Within PBEsol+DMFT, neutral H_i in LaCo12B6 (R-3m) (simulation box of 38 atoms) is found to have a highest long-lived on-site d-electron moment in the paramagnetic (PM) phase of 0.399 Bohr magnetons and a maximum short-time (τ = 0) d-shell moment of 1.489 Bohr magnetons.
F substituting for S in 1T-VS2 (P-3m1) (12.5% F) was studied in PBEsol+DMFT, where its highest long-lived on-site d-electron moment in the paramagnetic (PM) phase equals 0.889 Bohr magnetons and its maximum short-time (τ = 0) d-shell moment equals 1.953 Bohr magnetons.
A neutral S vacancy (next to 2 Mn and 1 Pt) in Mn3PtS8 (R-3m) (24-atom cell) was studied in PBEsol+DMFT, where its highest long-lived on-site d-electron moment in the paramagnetic (PM) phase equals 3.542 Bohr magnetons and its maximum short-time (τ = 0) d-shell moment equals 3.738 Bohr magnetons.
Ca2Co2GeN (Immm) was studied in PBEsol+DMFT, where its highest long-lived on-site d-electron moment in the paramagnetic (PM) phase equals 0.238 Bohr magnetons, its maximum short-time (τ = 0) d-shell moment equals 1.430 Bohr magnetons and its mass enhancement m*/m equals 1.455.
The (0 1 0) face of CrRh5 (Cmmm) (11.2 Å thick film) was studied in PBEsol+DMFT, where its highest long-lived on-site d-electron moment in the paramagnetic (PM) phase equals 1.459 Bohr magnetons, its maximum short-time (τ = 0) d-shell moment equals 2.534 Bohr magnetons and its mass enhancement m*/m equals 1.746.
Neutral Vac_Sn in Sn2Cr3Se8 (C2/m) (simulation box of 26 atoms) was studied in PBEsol+DMFT, where its highest long-lived on-site d-electron moment in the paramagnetic (PM) phase equals 3.324 Bohr magnetons and its maximum short-time (τ = 0) d-shell moment equals 3.544 Bohr magnetons.
Ta2NbVN4 (Pmm2) was studied in PBEsol+DMFT, where its highest long-lived on-site d-electron moment in the paramagnetic (PM) phase equals 0.036 Bohr magnetons and its maximum short-time (τ = 0) d-shell moment equals 1.681 Bohr magnetons.
Within PBEsol+DMFT, Ti6C2N (P4_2/mnm) is found to have a highest long-lived on-site d-electron moment in the paramagnetic (PM) phase of 0.103 Bohr magnetons, a maximum short-time (τ = 0) d-shell moment of 1.573 Bohr magnetons and a mass enhancement m*/m of 1.183.
Mn_Sb (site 2 of 2) in GeSb2Te4 (R3m) (substitution level 1/8) was studied in PBEsol+DMFT, where its highest long-lived on-site d-electron moment in the paramagnetic (PM) phase equals 4.750 Bohr magnetons and its maximum short-time (τ = 0) d-shell moment equals 4.778 Bohr magnetons.
Within PBEsol+DMFT, TiCu3 (Fm-3m) is found to have a highest long-lived on-site d-electron moment in the paramagnetic (PM) phase of 0.228 Bohr magnetons, a maximum short-time (τ = 0) d-shell moment of 1.694 Bohr magnetons and a mass enhancement m*/m of 1.166.
Neutral Tl_Mo (5-fold site) in TlMo2O2Cl7 (P-1) (simulation box of 24 atoms) was studied in PBEsol+DMFT, where its highest long-lived on-site d-electron moment in the paramagnetic (PM) phase equals 0.860 Bohr magnetons and its maximum short-time (τ = 0) d-shell moment equals 1.738 Bohr magnetons.
Within PBEsol+DMFT, Ba2FeTaO6 (P4/mmm) (remark: not the ground state) is found to have a highest long-lived on-site d-electron moment in the paramagnetic (PM) phase of 4.647 Bohr magnetons and a maximum short-time (τ = 0) d-shell moment of 4.682 Bohr magnetons.
Within PBEsol+DMFT, a neutral C vacancy in Cs2LiCoC6N6 (Fm-3m) (32-atom cell) is found to have a highest long-lived on-site d-electron moment in the paramagnetic (PM) phase of 0.138 Bohr magnetons and a maximum short-time (τ = 0) d-shell moment of 1.305 Bohr magnetons.
OsRuFe2P4 (Pm) was studied in PBEsol+DMFT, where its highest long-lived on-site d-electron moment in the paramagnetic (PM) phase equals 0.266 Bohr magnetons, its maximum short-time (τ = 0) d-shell moment equals 1.631 Bohr magnetons and its mass enhancement m*/m equals 1.346.
modified-fluorite RuO2 was studied in PBEsol+DMFT, where its highest long-lived on-site d-electron moment in the paramagnetic (PM) phase equals 0.527 Bohr magnetons and its maximum short-time (τ = 0) d-shell moment equals 1.677 Bohr magnetons.
Within PBEsol+DMFT, neutral Vac_Ti in Ti2MnFe (Fm-3m) (simulation box of 32 atoms) is found to have a highest long-lived on-site d-electron moment in the paramagnetic (PM) phase of 2.253 Bohr magnetons and a maximum short-time (τ = 0) d-shell moment of 2.810 Bohr magnetons.
A (010)-oriented slab of IrCo (film thickness ca. 8 Å, {0001} surface in the underlying hexagonal setting, Ru substitution at the outermost Co positions) was studied in PBEsol+DMFT, where its highest long-lived on-site d-electron moment in the paramagnetic (PM) phase equals 0.351 Bohr magnetons, its maximum short-time (τ = 0) d-shell moment equals 1.600 Bohr magnetons and its mass enhancement m*/m equals 1.308.
V3WMn4 (Pmmm) was studied in PBEsol+DMFT, where its highest long-lived on-site d-electron moment in the paramagnetic (PM) phase equals 0.120 Bohr magnetons and its maximum short-time (τ = 0) d-shell moment equals 1.866 Bohr magnetons.
Within PBEsol+DMFT, neutral Mn_i in Mn4FeGe3 (P-31m) (simulation box of 32 atoms) is found to have a highest long-lived on-site d-electron moment in the paramagnetic (PM) phase of 3.115 Bohr magnetons and a maximum short-time (τ = 0) d-shell moment of 3.363 Bohr magnetons.
Within PBEsol+DMFT, Nb_In in chalcopyrite AgInS2 (I-42d) (substitution level 1/10) is found to have a highest long-lived on-site d-electron moment in the paramagnetic (PM) phase of 1.665 Bohr magnetons and a maximum short-time (τ = 0) d-shell moment of 2.127 Bohr magnetons.
Within PBEsol+DMFT, K2LaRuO6 (Fm-3m) is found to have a highest long-lived on-site d-electron moment in the paramagnetic (PM) phase of 0.500 Bohr magnetons and a maximum short-time (τ = 0) d-shell moment of 1.760 Bohr magnetons.
Within PBEsol+DMFT, La2PdGa (P4/mmm) is found to have a highest long-lived on-site d-electron moment in the paramagnetic (PM) phase of 0.013 Bohr magnetons, a maximum short-time (τ = 0) d-shell moment of 0.739 Bohr magnetons and a mass enhancement m*/m of 1.005.
Within PBEsol+DMFT, Mn2FeGe3 (Cmmm) is found to have a highest long-lived on-site d-electron moment in the paramagnetic (PM) phase of 1.972 Bohr magnetons and a maximum short-time (τ = 0) d-shell moment of 2.606 Bohr magnetons.
Within PBEsol+DMFT, a (100) film of SrRhZn (about 9 Å thick (on the ordered crystal's own axes)) is found to have a highest long-lived on-site d-electron moment in the paramagnetic (PM) phase of 0.029 Bohr magnetons, a maximum short-time (τ = 0) d-shell moment of 0.965 Bohr magnetons and a mass enhancement m*/m of 1.038.